First-principles data

Compound & Symmetry & Functional & Theoretical GLLB-SC direct–fundamental gap difference [eV] \\
\hline
ordered Cs$_{0.8}$Rb$_{0.2}$Au & #87 & GLLB-SC & 0.00 \\